Calculated properties

Calculations on Rb₂Pu₂ZrS₆ (space group C2/m) with r2SCAN+rVV10 yield a mean atoms-in-molecules (AIM) basin volume for Rb of 28.4 Å³, a mean atoms-in-molecules (AIM) basin volume for Pu of 20.4 Å³, a mean atoms-in-molecules (AIM) basin volume for Zr of 12.7 Å³ and a mean atoms-in-molecules (AIM) basin volume for S of 32.4 Å³.
With r2SCAN+rVV10, we obtain for Ba₂ScAlTe₅ (space group Cmc2₁) a mean atoms-in-molecules (AIM) basin volume for Ba of 28.2 Å³, a mean atoms-in-molecules (AIM) basin volume for Sc of 12.3 Å³, a mean atoms-in-molecules (AIM) basin volume for Al of 8.6 Å³ and a mean atoms-in-molecules (AIM) basin volume for Te of 46.3 Å³.
Calculations on MnSO₄ (space group F-43m) with r2SCAN+U yield a mean atoms-in-molecules (AIM) basin volume for Mn of 12.9 Å³, a mean atoms-in-molecules (AIM) basin volume for S of 3.4 Å³ and a mean atoms-in-molecules (AIM) basin volume for O of 18.2 Å³.
Calculations on SrAuScTe₃ (space group Cmcm) with r2SCAN+rVV10 yield a mean atoms-in-molecules (AIM) basin volume for Sr of 20.1 Å³, a mean atoms-in-molecules (AIM) basin volume for Au of 24.9 Å³, a mean atoms-in-molecules (AIM) basin volume for Sc of 12.1 Å³ and a mean atoms-in-molecules (AIM) basin volume for Te of 38.0 Å³.
Calculations on BaBr4 (space group P-1) with r2SCAN+rVV10 yield a mean atoms-in-molecules (AIM) basin volume for Ba of 27.2 Å³ and a mean atoms-in-molecules (AIM) basin volume for Br of 34.1 Å³.
With r2SCAN+U, we obtain for CuMgO₂ (space group I4₁/amd) a mean atoms-in-molecules (AIM) basin volume for Cu of 9.3 Å³, a mean atoms-in-molecules (AIM) basin volume for Mg of 4.4 Å³ and a mean atoms-in-molecules (AIM) basin volume for O of 12.2 Å³.
With r2SCAN, we obtain for Y2AgSi3 (space group Imm2) a mean atoms-in-molecules (AIM) basin volume for Y of 16.0 Å³, a mean atoms-in-molecules (AIM) basin volume for Ag of 23.5 Å³ and a mean atoms-in-molecules (AIM) basin volume for Si of 21.3 Å³.
Calculations on NaFe2Cl6 (space group C2) with r2SCAN+U+rVV10 yield a mean atoms-in-molecules (AIM) basin volume for Na of 9.0 Å³, a mean atoms-in-molecules (AIM) basin volume for Fe of 12.6 Å³ and a mean atoms-in-molecules (AIM) basin volume for Cl of 33.0 Å³.
With r2SCAN, we obtain for Sr₅Si₇ (space group P-62m) a mean atoms-in-molecules (AIM) basin volume for Sr of 20.6 Å³ and a mean atoms-in-molecules (AIM) basin volume for Si of 28.9 Å³.
Calculations on RbK2IBr4 (space group C2/c) with r2SCAN+rVV10 yield a mean atoms-in-molecules (AIM) basin volume for Rb of 30.9 Å³, a mean atoms-in-molecules (AIM) basin volume for K of 23.0 Å³, a mean atoms-in-molecules (AIM) basin volume for I of 46.0 Å³ and a mean atoms-in-molecules (AIM) basin volume for Br of 46.4 Å³.
With r2SCAN, we obtain for Y2MgIr4Sn3 (space group P-4m2) a mean atoms-in-molecules (AIM) basin volume for Y of 16.3 Å³, a mean atoms-in-molecules (AIM) basin volume for Mg of 5.8 Å³, a mean atoms-in-molecules (AIM) basin volume for Ir of 26.9 Å³ and a mean atoms-in-molecules (AIM) basin volume for Sn of 19.7 Å³.
Calculations on Zr₃TiBi₄ (space group Pmmn) with r2SCAN+rVV10 yield a mean atoms-in-molecules (AIM) basin volume for Zr of 17.8 Å³, a mean atoms-in-molecules (AIM) basin volume for Ti of 14.4 Å³ and a mean atoms-in-molecules (AIM) basin volume for Bi of 32.7 Å³.